TiNbWAl in F-43m, neutral W-on-Ti antisite, 32-atom cell | r2SCAN-L | density of states within about 0.4 eV of the Fermi level: 0.784 states/eV per atom
tetragonal AgAu2 in I4_1/amd, #141, neutral Ag interstitial, supercell size: 24 atoms | SCAN | density of states within about 0.4 eV of the Fermi level: 0.270 states/eV per atom
A15 PtMo3, Co on the Pt site, 1/8 substitution | PBEsol | density of states within about 0.4 eV of the Fermi level: 1.024 states/eV per atom | spin polarisation near the Fermi level: -4.16 % | net spin moment of the cell: 1.222 μB | largest spin moment on one atom: 0.905 μB
tetragonal SnGa2La2 in P4/mbm, #127, Cd on the Sn site, 1/6 substitution | r2SCAN | density of states within about 0.4 eV of the Fermi level: 0.563 states/eV per atom
monoclinic Al8Mn4Sc in C2/m, #12 | optB86b-vdW | density of states within about 0.4 eV of the Fermi level: 0.665 states/eV per atom
LaYCd6 in P4/mmm | HSE12 | density of states within about 0.4 eV of the Fermi level: 0.303 states/eV per atom | shear modulus (Hill average): 28.34 GPa | Young's modulus (Hill average): 73.20 GPa | elastic constant C11: 102.3 GPa | elastic constant C12: 29.44 GPa | elastic constant C13: 45.72 GPa
cubic VHf3C4 in Pm-3m, #221, neutral vanadium vacancy, supercell size: 32 atoms | BEEF-vdW | density of states within about 0.4 eV of the Fermi level: 0.278 states/eV per atom
tetragonal Au3Nb in P4/mmm, #123 | r2SCAN-L | density of states within about 0.4 eV of the Fermi level: 0.546 states/eV per atom
hexagonal MoNb2Ta2P5 in P-6m2, #187, neutral Mo interstitial, supercell size: 30 atoms | HSE06 | density of states within about 0.4 eV of the Fermi level: 0.326 states/eV per atom
orthorhombic copper germanate | LDA | density of states within about 0.4 eV of the Fermi level: 0.340 states/eV per atom | spin polarisation near the Fermi level: -16.00 % | largest spin moment on one atom: 0.277 μB
orthorhombic Al2GaNiRh2Ti3 in Amm2, #38 | SG4 | density of states within about 0.4 eV of the Fermi level: 0.582 states/eV per atom
tetragonal Sn2VTa5 in P-4m2, #115 | r2SCAN+SOC | density of states within about 0.4 eV of the Fermi level: 1.018 states/eV per atom
YSc6Se8 in I4/mmm, Cl substituting for Se (6-fold site), 1 in 16 | HSE06 | density of states within about 0.4 eV of the Fermi level: 0.291 states/eV per atom
cubic Ru3HfC in Pm-3m, #221, neutral C vacancy, supercell size: 40 atoms | r2SCAN+SOC | density of states within about 0.4 eV of the Fermi level: 0.403 states/eV per atom
hexagonal zirconium monoxide in P-62m, #189 | SOGGA | density of states within about 0.4 eV of the Fermi level: 0.111 states/eV per atom
Mg3Ag2Al7 in R-3m, neutral Al-on-Ag antisite, 48-atom cell | TPSS | density of states within about 0.4 eV of the Fermi level: 0.350 states/eV per atom